Computed values

With HSE06 ΔSCF on r²SCAN+rVV10 geometries, we obtain for a surface Hf atom (bonded to 4 O and 3 F; 2.7 Å below the adsorbate-free surface's top heavy atom) beside intact adsorbed SiMe3Cl on fluorinated monoclinic HfO2(-111), with 18.3 F per nm² (coverage 0.76 per nm²) (remark: its lab check passed, but had no case like this; the surface is metastable, as it has a lower form; its calibration, in a metal, may not carry over; a bond of the surface opens; less sure for a transition metal in a compound) a Hf 4f7/2 core-level binding energy (CLBE, from the surface's pre-adsorption vacuum level, aligned to one measured peak) of 24.68 eV.

With PBEsol ΔSCF on r²SCAN+rVV10 geometries, we obtain for a Hf atom (in C2H7HfO2S; bonded to 2 O and S, and to 2 O of the surface) of the adsorbed product of the step O-Hf(OMe)3* + H2S → O-Hf(OMe)2(SH)* + MeOH (earlier: Hf(OMe)4 monomer binds at O-H and loses OMe as MeOH) on α-cristobalite SiO2 (101) with silanol number α_OH = 4.9 nm⁻² (single silanols) (coverage = 0.61/nm2) (remark: its lab check passed, but had no case like this; its calibration, in a metal, may not carry over; the product may have lower forms; less sure for a transition metal in a compound) a Hf 4f7/2 core-level binding energy (CLBE, from the surface's pre-adsorption vacuum level, aligned to one measured peak) of 21.84 eV.